Relaxed structures from a DFT study of the reaction HfCl3* → HfCl2* + Cl* (further dissociation; following HfCl4 → HfCl3* + Cl*; the grafted Hf is bonded to one N of the surface) on bare cubic TaN(100), distorted

They can include metastable forms and reference structures, such as a clean host or a free molecule. Learned potentials proposed many of the starting structures, and made any amorphous part.

A slab (Cl4HfN48Ta48), relaxed in r2SCAN+rVV10 with the first 32 atoms held:
101
Lattice="12.4087 0 0 0 12.4087 0 0 0 20" pbc="T T F"
N 0 0 6
N 3.102 0 6
N 6.204 0 6
N 9.306 0 6
Ta 1.551 1.551 6
Ta 4.653 1.551 6
Ta 7.755 1.551 6
Ta 10.858 1.551 6
N 0 3.102 6
N 3.102 3.102 6
N 6.204 3.102 6
N 9.306 3.102 6
Ta 1.551 4.653 6
Ta 4.653 4.653 6
Ta 7.755 4.653 6
Ta 10.858 4.653 6
N 0 6.204 6
N 3.102 6.204 6
N 6.204 6.204 6
N 9.306 6.204 6
Ta 1.551 7.755 6
Ta 4.653 7.755 6
Ta 7.755 7.755 6
Ta 10.858 7.755 6
N 0 9.306 6
N 3.102 9.306 6
N 6.204 9.306 6
N 9.306 9.306 6
Ta 1.551 10.858 6
Ta 4.653 10.858 6
Ta 7.755 10.858 6
Ta 10.858 10.858 6
N 7.562 1.543 8.095
N 1.355 1.56 8.121
N 4.838 1.561 8.145
N 11.046 1.557 8.137
Ta 3.095 2.901 8.114
Ta 9.3 2.917 8.142
Ta 6.21 3.276 8.127
Ta 12.394 3.282 8.139
N 4.461 4.618 8.11
N 7.942 4.639 8.143
N 10.655 4.643 8.1
N 1.365 7.745 8.124
N 7.58 7.746 8.117
N 11.014 7.742 8.084
N 4.826 7.764 8.141
Ta 3.082 9.108 8.11
Ta 6.234 9.463 8.137
Ta 12.395 9.453 8.129
N 1.722 10.828 8.137
N 4.472 10.812 8.132
N 7.933 10.875 8.085
N 10.68 10.852 8.116
Ta 3.1 0.112 8.229
Ta 9.312 0.128 8.249
N 1.738 4.612 8.155
Ta 0.003 6.071 8.231
Ta 6.21 6.071 8.233
Ta 9.295 9.146 8.156
Ta 6.203 12.26 8.25
Ta 3.08 6.328 8.27
Ta 9.295 6.355 8.264
Ta 12.396 12.264 8.261
Ta 1.61 1.47 10.205
Ta 4.621 1.468 10.218
Ta 7.794 1.49 10.192
Ta 10.86 1.492 10.216
Ta 1.535 4.736 10.225
Ta 4.699 4.716 10.194
Ta 7.741 4.694 10.219
Ta 10.879 4.679 10.19
Ta 4.56 7.671 10.221
Ta 1.496 10.94 10.217
Ta 4.699 10.955 10.212
Ta 7.795 7.617 10.344
Ta 10.775 7.629 10.329
N 0.015 9.29 10.29
N 3.116 9.323 10.313
N 6.153 9.279 10.329
N 9.299 9.363 10.335
Ta 7.628 10.93 10.285
Ta 10.972 10.966 10.304
N 0.023 3.116 10.414
N 3.108 3.076 10.395
N 6.193 3.109 10.408
N 9.31 3.064 10.442
Ta 1.63 7.667 10.401
N 9.307 12.391 10.53
N 0.048 0.107 10.633
N 6.181 0.105 10.614
N 3.14 6.087 10.634
N 9.307 6.057 10.605
N 6.2 6.223 10.621
N 12.379 6.215 10.55
N 3.103 12.366 10.656
Hf 9.314 8.902 12.561
Cl 1.658 7.903 12.773
Cl 7.565 10.715 12.813
Cl 11.032 10.726 12.83
Cl 9.231 7.366 14.303

A slab (Cl4HfN48Ta48, net moment 0.1 μB), relaxed in r2SCAN+rVV10 with the first 32 atoms held:
101
Lattice="12.4087 0 0 0 12.4087 0 0 0 20" pbc="T T F"
N 0 0 6
N 3.102 0 6
N 6.204 0 6
N 9.306 0 6
Ta 1.551 1.551 6
Ta 4.653 1.551 6
Ta 7.755 1.551 6
Ta 10.858 1.551 6
N 0 3.102 6
N 3.102 3.102 6
N 6.204 3.102 6
N 9.306 3.102 6
Ta 1.551 4.653 6
Ta 4.653 4.653 6
Ta 7.755 4.653 6
Ta 10.858 4.653 6
N 0 6.204 6
N 3.102 6.204 6
N 6.204 6.204 6
N 9.306 6.204 6
Ta 1.551 7.755 6
Ta 4.653 7.755 6
Ta 7.755 7.755 6
Ta 10.858 7.755 6
N 0 9.306 6
N 3.102 9.306 6
N 6.204 9.306 6
N 9.306 9.306 6
Ta 1.551 10.858 6
Ta 4.653 10.858 6
Ta 7.755 10.858 6
Ta 10.858 10.858 6
Ta 3.097 0.194 8.134
N 1.355 1.514 8.11
N 4.84 1.514 8.133
N 7.582 1.505 8.11
N 11.039 1.538 8.13
N 7.949 4.646 8.13
N 10.676 4.61 8.127
N 1.699 4.694 8.134
N 4.478 4.684 8.12
Ta 6.241 6.032 8.123
Ta 12.353 6.07 8.129
Ta 3.086 6.394 8.104
N 1.362 7.742 8.131
N 7.618 7.735 8.052
N 11.008 7.823 8.075
N 7.958 10.833 8.08
N 10.662 10.805 8.067
N 4.477 10.876 8.138
Ta 6.234 12.204 8.121
Ta 9.324 0.146 8.157
Ta 9.306 2.948 8.229
Ta 3.092 2.981 8.201
Ta 6.21 3.198 8.222
Ta 12.407 3.211 8.249
Ta 9.338 6.358 8.172
N 4.838 7.721 8.15
Ta 0.009 9.456 8.242
N 1.747 10.901 8.166
Ta 12.376 12.22 8.162
Ta 3.088 9.17 8.272
Ta 6.247 9.413 8.259
Ta 9.283 9.134 8.4
Ta 7.788 1.647 10.215
Ta 10.866 1.646 10.23
Ta 1.573 1.658 10.2
Ta 4.661 1.661 10.213
Ta 4.735 4.549 10.202
Ta 10.895 4.535 10.22
Ta 1.489 4.569 10.218
Ta 7.716 4.557 10.215
Ta 4.533 7.832 10.226
Ta 1.569 10.795 10.23
Ta 4.691 10.784 10.207
N 0.024 6.174 10.336
N 3.12 6.17 10.299
Ta 10.786 7.656 10.329
Ta 7.599 10.846 10.283
Ta 11.026 10.914 10.263
N 6.153 0.04 10.357
N 9.302 0.027 10.35
N 0.089 0.06 10.399
N 3.123 0.05 10.382
N 9.265 6.079 10.391
N 6.198 6.175 10.379
Ta 7.772 7.763 10.429
Ta 1.629 7.868 10.398
N 0.002 9.246 10.47
N 6.144 9.2 10.549
N 9.366 9.457 10.52
N 3.111 3.165 10.615
N 3.141 9.424 10.638
N 0.009 3.072 10.738
N 6.222 3.06 10.73
N 9.314 3.107 10.675
Hf 9.13 9.149 12.503
Cl 1.8 7.62 12.775
Cl 11.011 10.979 12.802
Cl 10.781 7.408 12.889
Cl 7.454 10.918 12.885

A slab (Cl4HfN48Ta48, net moment 0.4 μB), relaxed in r2SCAN+rVV10 with the first 32 atoms held:
101
Lattice="12.4087 0 0 0 12.4087 0 0 0 20" pbc="T T F"
N 0 0 6
N 3.102 0 6
N 6.204 0 6
N 9.306 0 6
Ta 1.551 1.551 6
Ta 4.653 1.551 6
Ta 7.755 1.551 6
Ta 10.858 1.551 6
N 0 3.102 6
N 3.102 3.102 6
N 6.204 3.102 6
N 9.306 3.102 6
Ta 1.551 4.653 6
Ta 4.653 4.653 6
Ta 7.755 4.653 6
Ta 10.858 4.653 6
N 0 6.204 6
N 3.102 6.204 6
N 6.204 6.204 6
N 9.306 6.204 6
Ta 1.551 7.755 6
Ta 4.653 7.755 6
Ta 7.755 7.755 6
Ta 10.858 7.755 6
N 0 9.306 6
N 3.102 9.306 6
N 6.204 9.306 6
N 9.306 9.306 6
Ta 1.551 10.858 6
Ta 4.653 10.858 6
Ta 7.755 10.858 6
Ta 10.858 10.858 6
Ta 0.17 0.009 8.113
Ta 6.41 0.016 8.135
N 4.708 1.364 8.114
N 1.551 1.736 8.123
N 7.738 1.764 8.108
Ta 6.006 3.114 8.14
Ta 12.274 3.145 8.145
N 1.59 4.478 8.086
N 7.736 4.476 8.149
N 10.833 4.826 8.1
N 4.663 4.856 8.099
Ta 6.411 6.225 8.134
N 4.66 7.558 8.112
N 10.868 7.588 8.101
N 1.536 7.907 8.105
N 7.741 7.963 8.117
Ta 6.014 9.296 8.136
Ta 12.255 9.302 8.135
N 7.735 10.682 8.127
N 4.703 11.041 8.118
N 10.875 11.053 8.127
Ta 3.016 0 8.231
Ta 9.185 0.023 8.231
N 10.893 1.406 8.169
Ta 3.261 3.101 8.204
Ta 0.149 6.166 8.176
Ta 9.148 6.231 8.193
Ta 3.233 9.294 8.222
N 1.55 10.683 8.152
Ta 9.438 3.118 8.275
Ta 2.95 6.202 8.276
Ta 9.41 9.307 8.258
Ta 1.661 1.441 10.222
Ta 4.564 1.489 10.214
Ta 7.814 1.503 10.198
Ta 10.767 1.613 10.244
Ta 4.577 4.645 10.186
Ta 7.837 4.637 10.212
Ta 4.617 7.821 10.197
Ta 10.789 10.801 10.215
Ta 4.543 10.915 10.22
Ta 7.824 10.863 10.218
Ta 1.65 10.952 10.239
N 0.024 3.07 10.344
Ta 10.74 4.521 10.294
Ta 1.676 4.73 10.308
N 6.223 6.18 10.315
N 12.352 6.197 10.348
Ta 1.676 7.719 10.336
Ta 10.741 7.887 10.28
N 0.003 0.007 10.386
N 6.172 3.092 10.38
N 9.337 6.208 10.426
Ta 7.824 7.772 10.384
N 0.011 9.358 10.35
N 6.174 9.361 10.361
N 6.224 12.402 10.43
N 3.093 3.064 10.513
N 3.239 6.257 10.596
N 3.075 9.326 10.604
N 9.346 12.407 10.622
N 9.193 3.035 10.659
N 9.275 9.367 10.666
N 3.131 0.005 10.845
Hf 0.038 6.619 12.516
Cl 10.753 4.731 12.816
Cl 7.573 7.651 12.754
Cl 1.673 4.756 12.857
Cl 0.083 8.263 14.163

A slab (Cl4HfN48Ta48, net moment 0.1 μB), relaxed in r2SCAN+rVV10 with the first 32 atoms held:
101
Lattice="12.4087 0 0 0 12.4087 0 0 0 20" pbc="T T F"
N 0 0 6
N 3.102 0 6
N 6.204 0 6
N 9.306 0 6
Ta 1.551 1.551 6
Ta 4.653 1.551 6
Ta 7.755 1.551 6
Ta 10.858 1.551 6
N 0 3.102 6
N 3.102 3.102 6
N 6.204 3.102 6
N 9.306 3.102 6
Ta 1.551 4.653 6
Ta 4.653 4.653 6
Ta 7.755 4.653 6
Ta 10.858 4.653 6
N 0 6.204 6
N 3.102 6.204 6
N 6.204 6.204 6
N 9.306 6.204 6
Ta 1.551 7.755 6
Ta 4.653 7.755 6
Ta 7.755 7.755 6
Ta 10.858 7.755 6
N 0 9.306 6
N 3.102 9.306 6
N 6.204 9.306 6
N 9.306 9.306 6
Ta 1.551 10.858 6
Ta 4.653 10.858 6
Ta 7.755 10.858 6
Ta 10.858 10.858 6
N 4.645 1.363 8.133
N 10.861 1.379 8.142
N 1.606 1.73 8.118
N 7.805 1.735 8.133
Ta 3.309 3.108 8.13
Ta 9.503 3.115 8.103
N 1.605 4.486 8.148
N 10.863 4.846 8.137
N 4.651 4.851 8.113
Ta 2.938 6.238 8.141
Ta 9.141 6.208 8.126
N 4.66 7.598 8.09
N 10.847 7.575 8.143
N 1.549 7.949 8.093
N 7.781 7.946 8.115
Ta 9.5 9.326 8.117
N 1.54 10.669 8.079
N 7.774 10.677 8.131
N 4.659 11.031 8.098
N 10.873 11.046 8.115
Ta 2.936 12.377 8.149
Ta 9.154 12.398 8.126
Ta 6.106 3.105 8.224
Ta 12.319 3.109 8.24
N 7.792 4.474 8.156
Ta 6.334 6.221 8.241
Ta 3.271 9.315 8.169
Ta 6.056 9.313 8.244
Ta 6.332 12.402 8.243
Ta 0.154 6.218 8.252
Ta 12.268 9.319 8.269
Ta 0.146 12.391 8.252
Ta 7.658 1.508 10.215
Ta 1.478 1.57 10.209
Ta 4.733 1.593 10.216
Ta 10.95 1.641 10.221
Ta 4.736 4.598 10.206
Ta 10.955 4.588 10.219
Ta 1.47 4.656 10.23
Ta 7.669 4.688 10.226
Ta 7.683 7.685 10.203
Ta 10.941 7.81 10.213
Ta 7.697 10.916 10.214
N 9.297 0.042 10.338
N 3.131 0.059 10.342
N 3.13 6.154 10.339
Ta 1.474 7.645 10.288
Ta 4.784 7.732 10.322
N 3.095 9.304 10.34
N 9.301 9.277 10.31
Ta 4.795 10.868 10.327
Ta 1.483 10.971 10.29
N 3.131 3.105 10.412
N 9.318 3.11 10.383
N 9.302 6.189 10.384
Ta 10.935 10.811 10.375
N 12.344 0.07 10.546
N 0.094 9.293 10.51
N 12.321 6.167 10.604
N 6.316 9.301 10.557
N 6.179 0.02 10.684
N 0.047 3.109 10.742
N 6.259 3.1 10.677
N 6.175 6.176 10.685
Hf 3.555 9.31 12.542
Cl 10.646 10.753 12.74
Cl 1.718 7.59 12.819
Cl 1.752 11.048 12.804
Cl 5.107 9.314 14.273

A slab (Cl4HfN48Ta48, net moment 0.2 μB), relaxed in r2SCAN+rVV10 with the first 32 atoms held:
101
Lattice="12.4087 0 0 0 12.4087 0 0 0 20" pbc="T T F"
N 0 0 6
N 3.102 0 6
N 6.204 0 6
N 9.306 0 6
Ta 1.551 1.551 6
Ta 4.653 1.551 6
Ta 7.755 1.551 6
Ta 10.858 1.551 6
N 0 3.102 6
N 3.102 3.102 6
N 6.204 3.102 6
N 9.306 3.102 6
Ta 1.551 4.653 6
Ta 4.653 4.653 6
Ta 7.755 4.653 6
Ta 10.858 4.653 6
N 0 6.204 6
N 3.102 6.204 6
N 6.204 6.204 6
N 9.306 6.204 6
Ta 1.551 7.755 6
Ta 4.653 7.755 6
Ta 7.755 7.755 6
Ta 10.858 7.755 6
N 0 9.306 6
N 3.102 9.306 6
N 6.204 9.306 6
N 9.306 9.306 6
Ta 1.551 10.858 6
Ta 4.653 10.858 6
Ta 7.755 10.858 6
Ta 10.858 10.858 6
N 7.624 7.735 8.05
Ta 3.098 0.195 8.136
N 1.356 1.51 8.108
N 4.84 1.513 8.131
N 7.581 1.503 8.108
N 11.038 1.535 8.125
N 7.95 4.645 8.131
N 10.676 4.603 8.131
N 1.694 4.698 8.133
N 4.479 4.682 8.121
Ta 6.243 6.033 8.122
Ta 12.345 6.076 8.129
Ta 3.089 6.393 8.104
N 1.362 7.74 8.131
N 11.003 7.83 8.073
N 7.959 10.832 8.077
N 10.661 10.807 8.068
N 4.476 10.875 8.138
Ta 6.234 12.202 8.122
Ta 9.322 0.147 8.159
Ta 9.305 2.944 8.227
Ta 3.091 2.979 8.196
Ta 6.21 3.196 8.221
Ta 12.407 3.207 8.248
Ta 9.341 6.352 8.178
N 4.839 7.722 8.152
Ta 0.008 9.458 8.241
N 1.748 10.902 8.168
Ta 12.376 12.218 8.161
Ta 3.088 9.168 8.271
Ta 6.249 9.413 8.257
Ta 9.282 9.136 8.41
Ta 7.776 1.647 10.215
Ta 10.868 1.644 10.229
Ta 1.565 1.658 10.199
Ta 4.666 1.662 10.213
Ta 4.738 4.547 10.203
Ta 10.896 4.532 10.223
Ta 1.482 4.566 10.217
Ta 7.711 4.553 10.217
Ta 4.536 7.829 10.226
Ta 1.571 10.791 10.231
Ta 4.694 10.783 10.207
N 9.302 0.025 10.349
N 0.025 6.173 10.338
N 3.12 6.168 10.297
Ta 10.791 7.65 10.329
Ta 7.604 10.848 10.283
Ta 11.027 10.908 10.264
N 3.122 0.05 10.377
N 6.151 0.039 10.359
N 0.089 0.055 10.398
N 9.265 6.076 10.395
N 6.196 6.175 10.381
Ta 7.771 7.759 10.43
Ta 1.632 7.866 10.398
N 0.004 9.242 10.47
N 6.147 9.2 10.548
N 9.367 9.45 10.526
N 3.109 3.163 10.606
N 3.143 9.423 10.638
N 0.006 3.07 10.748
N 6.22 3.062 10.744
N 9.312 3.103 10.67
Hf 9.129 9.145 12.507
Cl 1.802 7.619 12.775
Cl 11.014 10.973 12.804
Cl 10.783 7.406 12.891
Cl 7.456 10.92 12.884

A slab (Cl4HfN48Ta48, net moment 1.1 μB), relaxed in r2SCAN+rVV10 with the first 32 atoms held:
101
Lattice="12.4087 0 0 0 12.4087 0 0 0 20" pbc="T T F"
N 0 0 6
N 3.102 0 6
N 6.204 0 6
N 9.306 0 6
Ta 1.551 1.551 6
Ta 4.653 1.551 6
Ta 7.755 1.551 6
Ta 10.858 1.551 6
N 0 3.102 6
N 3.102 3.102 6
N 6.204 3.102 6
N 9.306 3.102 6
Ta 1.551 4.653 6
Ta 4.653 4.653 6
Ta 7.755 4.653 6
Ta 10.858 4.653 6
N 0 6.204 6
N 3.102 6.204 6
N 6.204 6.204 6
N 9.306 6.204 6
Ta 1.551 7.755 6
Ta 4.653 7.755 6
Ta 7.755 7.755 6
Ta 10.858 7.755 6
N 0 9.306 6
N 3.102 9.306 6
N 6.204 9.306 6
N 9.306 9.306 6
Ta 1.551 10.858 6
Ta 4.653 10.858 6
Ta 7.755 10.858 6
Ta 10.858 10.858 6
N 11.078 7.791 8.049
N 7.75 1.318 8.08
N 1.318 1.516 8.088
N 4.854 1.587 8.131
N 10.832 1.748 8.116
Ta 3.07 2.91 8.14
Ta 9.082 3.102 8.116
N 4.604 4.415 8.142
N 10.596 4.622 8.084
N 1.745 4.677 8.13
N 7.784 4.878 8.136
Ta 3.284 6.212 8.132
N 1.526 7.518 8.095
N 7.552 7.739 8.101
N 4.662 7.97 8.104
Ta 2.886 9.282 8.123
N 10.847 10.609 8.147
N 4.431 10.816 8.115
N 7.971 10.855 8.081
N 1.576 11.07 8.143
Ta 9.52 12.369 8.111
Ta 3.111 0.165 8.195
Ta 6.358 3.108 8.203
Ta 12.376 3.259 8.176
Ta 12.371 6.06 8.216
Ta 6.065 6.195 8.21
Ta 9.303 6.417 8.185
Ta 9.305 9.098 8.208
Ta 0.192 9.303 8.206
Ta 6.248 9.462 8.167
Ta 6.201 12.248 8.228
Ta 12.233 0.004 8.255
Ta 1.553 1.506 10.185
Ta 4.627 1.517 10.202
Ta 7.691 1.64 10.172
Ta 1.524 4.604 10.191
Ta 4.765 4.717 10.218
Ta 7.673 4.686 10.206
Ta 10.942 4.677 10.163
Ta 4.706 7.664 10.192
Ta 1.494 10.858 10.208
Ta 4.679 10.945 10.191
Ta 7.564 10.979 10.246
N 9.266 0.003 10.296
N 9.276 3.121 10.318
Ta 10.965 7.588 10.257
Ta 7.636 7.657 10.307
Ta 1.53 7.786 10.344
N 3.122 9.333 10.315
N 9.309 9.304 10.311
Ta 10.983 10.973 10.28
Ta 10.917 1.463 10.371
N 3.103 3.099 10.434
N 3.128 6.15 10.376
N 9.284 6.136 10.417
N 6.116 9.316 10.429
N 0.012 3.088 10.468
N 0.117 6.121 10.525
N 12.372 9.305 10.456
N 0.096 0 10.647
N 6.154 0.121 10.574
N 6.155 3.103 10.584
N 3.084 12.391 10.551
N 6.195 6.195 10.767
Hf 9.231 9.301 12.299
Cl 1.8 7.86 12.724
Cl 10.69 1.543 12.754
Cl 10.818 7.581 12.867
Cl 7.612 10.998 12.898

A slab (Cl4HfN48Ta48, net moment 1.3 μB), relaxed in r2SCAN+rVV10 with the first 32 atoms held:
101
Lattice="12.4087 0 0 0 12.4087 0 0 0 20" pbc="T T F"
N 0 0 6
N 3.102 0 6
N 6.204 0 6
N 9.306 0 6
Ta 1.551 1.551 6
Ta 4.653 1.551 6
Ta 7.755 1.551 6
Ta 10.858 1.551 6
N 0 3.102 6
N 3.102 3.102 6
N 6.204 3.102 6
N 9.306 3.102 6
Ta 1.551 4.653 6
Ta 4.653 4.653 6
Ta 7.755 4.653 6
Ta 10.858 4.653 6
N 0 6.204 6
N 3.102 6.204 6
N 6.204 6.204 6
N 9.306 6.204 6
Ta 1.551 7.755 6
Ta 4.653 7.755 6
Ta 7.755 7.755 6
Ta 10.858 7.755 6
N 0 9.306 6
N 3.102 9.306 6
N 6.204 9.306 6
N 9.306 9.306 6
Ta 1.551 10.858 6
Ta 4.653 10.858 6
Ta 7.755 10.858 6
Ta 10.858 10.858 6
Ta 3.306 0.006 8.139
N 1.574 1.365 8.144
N 7.75 1.374 8.118
N 4.616 1.744 8.109
N 10.84 1.721 8.142
Ta 2.907 3.103 8.149
Ta 9.14 3.094 8.106
N 4.602 4.476 8.131
N 10.833 4.498 8.149
N 7.768 4.838 8.142
N 1.558 4.854 8.086
Ta 3.292 6.219 8.134
Ta 9.447 6.255 8.134
N 1.552 7.577 8.114
N 7.752 7.603 8.119
N 4.639 7.955 8.105
N 10.871 7.953 8.102
Ta 2.894 9.304 8.114
N 4.635 10.663 8.118
N 7.747 11.025 8.085
N 1.583 11.067 8.114
Ta 9.471 12.403 8.123
Ta 0.125 3.095 8.235
Ta 6.293 3.112 8.227
Ta 6.065 6.208 8.219
Ta 0.147 9.324 8.221
Ta 9.159 9.319 8.209
N 10.85 10.703 8.163
Ta 6.059 12.398 8.201
Ta 12.278 0.028 8.279
Ta 12.279 6.238 8.272
Ta 6.349 9.308 8.269
Ta 1.475 1.52 10.228
Ta 4.745 1.643 10.214
Ta 7.644 1.678 10.22
Ta 1.529 4.571 10.178
Ta 4.763 4.601 10.228
Ta 7.642 4.566 10.236
Ta 10.926 4.688 10.217
Ta 4.694 7.71 10.193
Ta 1.483 10.823 10.192
Ta 4.714 10.884 10.195
N 9.256 0.015 10.288
N 9.29 3.117 10.336
N 9.286 6.145 10.332
N 3.137 6.156 10.331
Ta 10.991 7.581 10.289
Ta 7.611 7.808 10.34
N 3.086 9.332 10.31
N 9.366 9.301 10.313
Ta 7.618 10.841 10.294
Ta 10.981 10.982 10.303
N 3.136 0.014 10.385
Ta 10.934 1.451 10.413
Ta 1.468 7.74 10.374
N 6.19 0.066 10.514
N 3.088 3.083 10.45
N 12.39 3.095 10.548
N 12.359 9.305 10.491
N 0.109 6.082 10.576
N 6.221 6.196 10.606
N 6.055 9.295 10.608
N 0.12 12.38 10.694
N 6.181 3.11 10.872
Hf 9.284 9.267 12.328
Cl 1.819 7.811 12.737
Cl 10.671 1.502 12.787
Cl 10.83 7.5 12.909
Cl 7.681 10.975 12.902

A slab (Cl4HfN48Ta48, net moment 0.1 μB), relaxed in r2SCAN+rVV10 with the first 32 atoms held:
101
Lattice="12.4087 0 0 0 12.4087 0 0 0 20" pbc="T T F"
N 0 0 6
N 3.102 0 6
N 6.204 0 6
N 9.306 0 6
Ta 1.551 1.551 6
Ta 4.653 1.551 6
Ta 7.755 1.551 6
Ta 10.858 1.551 6
N 0 3.102 6
N 3.102 3.102 6
N 6.204 3.102 6
N 9.306 3.102 6
Ta 1.551 4.653 6
Ta 4.653 4.653 6
Ta 7.755 4.653 6
Ta 10.858 4.653 6
N 0 6.204 6
N 3.102 6.204 6
N 6.204 6.204 6
N 9.306 6.204 6
Ta 1.551 7.755 6
Ta 4.653 7.755 6
Ta 7.755 7.755 6
Ta 10.858 7.755 6
N 0 9.306 6
N 3.102 9.306 6
N 6.204 9.306 6
N 9.306 9.306 6
Ta 1.551 10.858 6
Ta 4.653 10.858 6
Ta 7.755 10.858 6
Ta 10.858 10.858 6
N 1.588 1.37 8.108
N 7.762 1.371 8.118
N 4.608 1.737 8.128
Ta 2.899 3.109 8.141
Ta 9.136 3.105 8.109
N 4.598 4.474 8.116
N 10.831 4.496 8.134
N 7.762 4.839 8.149
N 1.559 4.853 8.113
Ta 3.289 6.221 8.13
Ta 9.438 6.252 8.135
N 1.557 7.581 8.132
N 7.747 7.604 8.12
N 10.875 7.943 8.092
N 4.646 7.955 8.119
Ta 2.905 9.308 8.123
N 4.654 10.656 8.099
N 10.854 10.693 8.148
N 7.743 11.019 8.074
N 1.595 11.057 8.113
Ta 3.33 12.393 8.138
Ta 9.464 12.385 8.124
Ta 12.311 0.003 8.239
N 10.83 1.72 8.162
Ta 0.124 3.106 8.229
Ta 6.292 3.109 8.228
Ta 6.063 6.212 8.222
Ta 0.152 9.321 8.212
Ta 9.16 9.317 8.203
Ta 6.045 12.387 8.199
Ta 12.289 6.235 8.277
Ta 6.34 9.32 8.296
Ta 1.446 1.494 10.211
Ta 10.958 1.459 10.243
Ta 4.746 1.659 10.224
Ta 7.645 1.691 10.217
Ta 1.518 4.561 10.197
Ta 4.774 4.61 10.217
Ta 7.658 4.568 10.242
Ta 10.934 4.686 10.212
Ta 4.686 7.687 10.198
Ta 1.468 10.887 10.205
N 9.296 0.03 10.319
N 3.1 0.055 10.303
N 3.138 6.146 10.337
N 9.289 6.141 10.338
Ta 10.984 7.576 10.284
Ta 7.622 7.81 10.344
N 3.074 9.317 10.27
N 9.376 9.309 10.31
Ta 7.621 10.853 10.296
Ta 11.012 10.983 10.31
N 3.085 3.08 10.429
N 9.307 3.102 10.382
Ta 1.466 7.744 10.386
Ta 4.706 10.862 10.365
N 6.213 0.088 10.468
N 12.374 9.302 10.481
N 12.368 3.085 10.613
N 0.107 6.084 10.586
N 6.238 6.195 10.607
N 6.083 9.266 10.582
N 0.06 0.013 10.826
N 6.19 3.115 10.883
Hf 9.306 9.259 12.325
Cl 1.821 7.804 12.736
Cl 4.369 10.969 12.722
Cl 10.836 7.481 12.911
Cl 7.753 11.003 12.881
